Computed values

In4GaP2Sb3 [Cm]; r²SCAN; ΔE_mix vs. Imm2 In5P2Sb3 and Imm2 Ga5P2Sb3: 21.55 meV atom⁻¹